Compound, Space group, System, Theory, Remark, Result
BaYPd2P2, P-3m1, -, r²SCAN, -, "resistivity times mean free path, ρλ (along c) 1178 10⁻¹⁶ Ω m²"
Pt3Ge2, P-3m1, -, r²SCAN, "doubtful: the cells may differ in a second way, such as a distortion that only some of them made, so their differences needn't come from the stated change", "resistivity times mean free path, ρλ (along c) 13.02 10⁻¹⁶ Ω m²"
SrMgZn2Ge2, P-3m1, -, r²SCAN, -, "resistivity times mean free path, ρλ (along c) 182.4 10⁻¹⁶ Ω m²"
Zn4AuCu, P4/mmm, at the lattice parameters of Pd4AuCu, r²SCAN, -, "resistivity times mean free path, ρλ (along c) 10.04 10⁻¹⁶ Ω m²"
YZnSi, I4_1md, at the lattice parameters of LaZnSi, r²SCAN, -, "resistivity times mean free path, ρλ (along c) 19.45 10⁻¹⁶ Ω m²"
Ta2Ru, P-3m1, -, GGA-PBEsol, -, "resistivity times mean free path, ρλ (along c) 12.13 10⁻¹⁶ Ω m²; energy relative to the I4/mmm structure -7.28 meV/atom"
Ti3In, I4/mmm, -, r²SCAN, doubtful, "resistivity times mean free path, ρλ (along c) 35.02 10⁻¹⁶ Ω m²"
LiAu2ZnAl, P3m1, on the lattice of MgAu2ZnAl, GGA-PBEsol, -, "resistivity times mean free path, ρλ (along c) 7.880 10⁻¹⁶ Ω m²"
Ca2Rh, I4/mcm, -, r²SCAN, -, "resistivity times mean free path, ρλ (along c) 12.32 10⁻¹⁶ Ω m²"
ScRhAu2, P4/mmm, -, r²SCAN, -, "resistivity times mean free path, ρλ (along c) 53.06 10⁻¹⁶ Ω m²"
W2CuCS2, P3m1, at the lattice parameters of Nb2CuCS2, GGA-PBEsol, -, "resistivity times mean free path, ρλ (along c) 98.20 10⁻¹⁶ Ω m²"
LaPt2Mg2, P4/mmm, -, GGA-PBEsol, -, "resistivity times mean free path, ρλ (along c) 18.03 10⁻¹⁶ Ω m²"
SrPtAs, P6_3/mmc, -, r²SCAN, -, "resistivity times mean free path, ρλ (along c) 94.74 10⁻¹⁶ Ω m²"
SrCaAu2Ga2, P-3m1, -, GGA-PBEsol, -, "resistivity times mean free path, ρλ (along c) 18.15 10⁻¹⁶ Ω m²"
Sr2PtZnN, P4/mmm, -, r²SCAN, -, "resistivity times mean free path, ρλ (along c) 6.795 10⁻¹⁶ Ω m²"
Ba4ZnIn, P4/mmm, -, GGA-PBEsol, -, "resistivity times mean free path, ρλ (along c) 67.86 10⁻¹⁶ Ω m²; Poisson's ratio (Hill average) 0.225; longitudinal speed of sound in a polycrystal 2.481 km/s; transverse speed of sound in a polycrystal 1.477 km/s; elastic Debye temperature 139.6 K"
La2AuZnSi2, P-6m2, -, GGA-PBEsol, -, "resistivity times mean free path, ρλ (along c) 61.14 10⁻¹⁶ Ω m²; Poisson's ratio (Hill average) 0.283; longitudinal speed of sound in a polycrystal 4.496 km/s; transverse speed of sound in a polycrystal 2.475 km/s; elastic Debye temperature 291.5 K"
PtZn2, I4/mmm, at the lattice parameters of PtAu2, GGA-PBEsol, -, "resistivity times mean free path, ρλ (along c) 7.312 10⁻¹⁶ Ω m²"
Mg3Cu2, P-3m1, -, r²SCAN, -, "resistivity times mean free path, ρλ (along c) 8.158 10⁻¹⁶ Ω m²"
YCuIn, P6_3/mmc, at the lattice parameters of ScCuIn, GGA-PBEsol, -, "resistivity times mean free path, ρλ (along c) 6.012 10⁻¹⁶ Ω m²"
AgAuSn, R-3m, -, r²SCAN, -, "resistivity times mean free path, ρλ (along c) 23.00 10⁻¹⁶ Ω m²"
WNbC, P-3m1, -, r²SCAN, -, "resistivity times mean free path, ρλ (along c) 11.20 10⁻¹⁶ Ω m²"
Mg2Al, P6_3/mmc, -, GGA-PBEsol, -, "resistivity times mean free path, ρλ (along c) 7.832 10⁻¹⁶ Ω m²"
Sc3RuAg2, P4/mmm, on the lattice of Sc3RuPt2, GGA-PBEsol, -, "resistivity times mean free path, ρλ (along c) 8.705 10⁻¹⁶ Ω m²"
Zr3CN2, P-3m1, -, r²SCAN, -, "resistivity times mean free path, ρλ (along c) 9.244 10⁻¹⁶ Ω m²"
YAlGa, P-6m2, at the lattice parameters of YAlSi, GGA-PBEsol, doubtful, "resistivity times mean free path, ρλ (along c) 15.83 10⁻¹⁶ Ω m²"
Sr2Au2GeSi, P4mm, at the lattice parameters of Sr2Rh2GeSi, r²SCAN, -, "resistivity times mean free path, ρλ (along c) 43.77 10⁻¹⁶ Ω m²"
Mg2Pd3Ga, P-3m1, -, GGA-PBEsol, -, "resistivity times mean free path, ρλ (along c) 9.250 10⁻¹⁶ Ω m²"
Sc3Pt2In, P4/mmm, -, GGA-PBEsol, -, "resistivity times mean free path, ρλ (along c) 11.83 10⁻¹⁶ Ω m²"
TiNiCuSi2, I-4m2, -, r²SCAN, -, "resistivity times mean free path, ρλ (along c) 14.03 10⁻¹⁶ Ω m²"
TiRh2In, P4/mmm, -, GGA-PBEsol, doubtful, "resistivity times mean free path, ρλ (along c) 53.90 10⁻¹⁶ Ω m²"
MgNi2Si2, I4/mmm, -, r²SCAN, -, "resistivity times mean free path, ρλ (along c) 10.84 10⁻¹⁶ Ω m²"